Simulation summary

Within HSE06, the B-vacancy pair (B$_{Mg}$–V$_{O}$) in MgO (charge 0, spin 1/2, about Cs symmetry, nucleus: B with 2 O at 1.50 Å and 3 Mg at 2.48 to 2.51 Å, part of the defect and with the most spin) (remark: in a test radical the isotropic part was over 25% off the all-electron value) is found to have an A(¹¹B) principal value (smallest in magnitude) of 566 MHz, an intermediate-magnitude principal value of the ¹¹B hyperfine tensor of 574 MHz, a largest-magnitude principal value of the ¹¹B hyperfine tensor of 662 MHz and a core-polarization correction to the ¹¹B Fermi-contact hyperfine coupling of -16.9 MHz. The C-vacancy pair (C$_{B}$–V$_{B}$) in h-BN (at the measured lattice, charge 0, spin 1, about Cs symmetry, nucleus: B with 3 N at 1.39 to 1.47 Å, 3.95 Å from the atom with the most spin) was studied in HSE06 (remark: not fully relaxed; in a test radical the isotropic part was over 25% off the all-electron value), where its A(¹¹B) principal value (smallest in magnitude) equals 0.21 MHz, its intermediate-magnitude principal value of the ¹¹B hyperfine tensor equals -8.43 MHz, its largest-magnitude principal value of the ¹¹B hyperfine tensor equals -11.1 MHz and its core-polarization correction to the ¹¹B Fermi-contact hyperfine coupling equals 0.72 MHz.